DFT results

thermal ALD of molybdenum films on Mo(321) from MoOCl₄, with Al(CH₃)₃ as the second reactant, doses: 10 Pa for 2 s then 100 Pa for 10 s, with 5 s purges
functional: a mean-field microkinetic model on rev-vdW-DF2 (worse than guessing on published processes)
remark: this model missed its lab check; every site acts as a step edge in the model; saturation is unsure, as dense layers rebuild the surface; by-products leave only because the model's crowding weakens their binding; self-limited growth
net Mo GPC at 400 °C: 0.21 atoms/nm²

MoO₂Cl₂/Si₂H₆ thermal ALD process for MoSi₂ on Si-terminated hexagonal MoSi₂(101̄1), doses: 10 Pa for 2 s then 100 Pa for 10 s, with 5 s purges
functional: a mean-field microkinetic model on RPBE//rev-vdW-DF2 (worse than guessing on published processes)
remark: this model missed its lab check; some by-products' volatility is assumed; saturation is unsure, as dense layers rebuild the surface; no growth of MoSi2, with solid SiO2 favoured; that may be false, as this functional puts deposition too far uphill
net Mo GPC at 100 °C: 0.00 atoms/nm²
net Si GPC at 100 °C: 0.00 atoms/nm²
net Mo GPC at 200 °C: 0.00 atoms/nm²
net Si GPC at 200 °C: 0.00 atoms/nm²

thermal ALD of Mo3Si on Si-terminated Mo3Si(110) from Mo(C6H6)2, then SiH3Cl, doses: 10 Pa for 2 s then 100 Pa for 10 s, with 5 s purges
functional: a mean-field microkinetic model on r2SCAN+rVV10//rev-vdW-DF2 (worse than guessing on published processes)
remark: this model missed its lab check; the model has no sink for the precursor's carbon, so any that stays limits growth; no growth of Mo3Si, with solid SiC favoured; that may be false, as this functional puts deposition too far uphill; the lack of growth may be false, as a ligand can't leave in the model
net Mo GPC at 100 °C: 0.00 atoms/nm²
net Si GPC at 100 °C: 0.00 atoms/nm²
net Mo GPC at 200 °C: 0.00 atoms/nm²
net Si GPC at 200 °C: 0.00 atoms/nm²